Calculations on CaAg2TeSe4 (110) (Imma) (5.7 Å thick film) with r2SCAN yield an ionization energy of 5.25 eV. With LDA, we obtain for Ge3Si2C (I-4m2) an elastic Debye temperature of 511.9 K. Calculations on the (100) facet of ZrS (zirconium monosulfide) (P4/nmm) (5.4 Å thick film) with HSE03 (remark: doubtful: the cell's symmetry or starting geometry may have kept it from a lower structure) yield a density of states within about 0.2 eV of the Fermi level of 0.802 states/eV per atom. Calculations on Zr4C3P (11-20) (R-3m) (8.4 Å thick film) with vdW-DF-cx (remark: doubtful: it includes the strain energy of another functional's geometry) yield a surface energy of 3.06 J/m2. With PBEsol+D3, we obtain for a nanosheet of B7N4P3 (Cm) (layer count 1) an ionization energy of 4.29 eV. Calculations on the (001) facet of Ruddlesden–Popper potassium tetrafluoronickelate(II) (19.4 Å thick film) with HSE06 (remark: not the ground state) yield a largest spin moment on one atom of 1.768 μB. Calculations on VOF (vanadium(III) oxyfluoride) (Pnma) with HISS yield a computed widest gap near the Fermi level of 4.505 eV, a computed gap between filled and empty levels of 4.505 eV and a largest spin moment on one atom of 1.702 μB. With r2SCAN, we obtain for CrIr3 (0001) (P63/mmc) (4.3 Å thick film) a work function of 4.95 eV. Calculations on MgZnO2 (100) (Pmma) (14.8 Å thick film) with vdW-DF2 yield an electron affinity of 3.25 eV. Calculations on the (001) surface of YWN2 (Pnma) (15.6 Å film) with rev-vdW-DF2 (remark: doubtful: it includes the strain energy of another functional's geometry) yield a surface energy of 2.63 J/m2. Calculations on a thin (11-20)-oriented layer of YScAu2Ga2 (with a thickness of about 9 Å) with rev-vdW-DF2 yield a density of states within about 0.2 eV of the Fermi level of 0.631 states/eV per atom. Calculations on a neutral vacancy on the germanium sublattice in a sheet of SrGe2As2 (cell size N_atoms = 35) with HSE06 (remark: doubtful) yield an ionization energy of 5.12 eV. With r2SCAN, we obtain for a neutral Hf vacancy in HfTi3P2 (I4mm) (30-atom cell) a density of states within about 0.4 eV of the Fermi level of 0.667 states/eV per atom. With PBEsol, we obtain for the (010) surface of CdZnSeTe (Cc) (8.6 Å film) a surface energy of 0.32 J/m2. Calculations on Co4NiCu (P-6) with mBEEF yield a density of states within about 0.4 eV of the Fermi level of 0.795 states/eV per atom, a spin polarisation near the Fermi level of -64.44 % and a largest spin moment on one atom of 1.965 μB. Calculations on CaEuPBr (P2/m) with HSE12 yield a net magnetic moment of 1.75 μB/atom.